Simulation summary

1. WRhCu2 (space group P4/mmm): HISS (remark: doubtful: it relaxed to a cell whose proportions differ from the given one's by over 8%) volume 13.4 Å³ per atom